DFT results

Crystal	Symmetry	System	Functional	Surface energy [J/m2]
(010) monoclinic MgIn2 surface	Cm	d_slab = 8.4 Å	r2SCAN meta-GGA	0.51